We ran HSE06 on CrAlF6 (space group R-3) and found that its formation enthalpy is -3.39 eV atom⁻¹. When cubic inverse perovskite Sr3SiO is calculated with PBEsol, the formation enthalpy is -1.37 eV atom⁻¹. We ran r²SCAN+rVV10+SOC on Ge7C3 (space group Imm2) and found that its formation enthalpy is 0.52 eV atom⁻¹. When Sc3GaN (space group P6_3/mmc) is calculated with HSE06, the formation enthalpy is -1.13 eV atom⁻¹. We ran r2SCAN on BaSr3Sn2Te6 (space group Cm) and found that its formation enthalpy is -1.42 eV atom⁻¹. We ran r²SCAN+SOC on AgHg2InSe2S2 (space group Fmm2) and found that its formation enthalpy is -0.41 eV atom⁻¹. When NbCu2 (space group I4/mmm) is calculated with HSE06, the formation enthalpy is 0.12 eV atom⁻¹. When Y2HfAs3 (space group P-3m1) is calculated with PBEsol, the formation enthalpy is -1.40 eV atom⁻¹. When Ca2Au2CoNiP4 (space group C222) is calculated with HSE06, the formation enthalpy is -0.58 eV atom⁻¹. When Sc3GaAl3Ge2 (space group P-62m) is calculated with HSE06 (remark: doubtful: it includes the strain energy of another functional's geometry), the formation enthalpy is -0.60 eV atom⁻¹. We ran MACE-MPA-0 (machine-learned potential) on BaGaTaO5 (space group C2/c) and found that its formation enthalpy is -2.81 eV atom⁻¹. When RuIr3 (space group Pmmm) is calculated with r2SCAN, the formation enthalpy is -0.03 eV atom⁻¹. When ScGaN2 (space group P4/nmm) is calculated with PBEsol, the formation enthalpy is -1.11 eV atom⁻¹. When W3Mo3SnGe (space group R3) is calculated with r2SCAN, the formation enthalpy is 0.13 eV atom⁻¹. We ran OFR2 on Pt3Cd2Cu (space group P-3m1) and found that its formation enthalpy is -0.15 eV atom⁻¹. We ran LDA on Ag2GeSeTe2 (space group Cmc21) (remark: doubtful: it includes the strain energy of another functional's geometry) and found that its formation enthalpy is 0.00 eV atom⁻¹.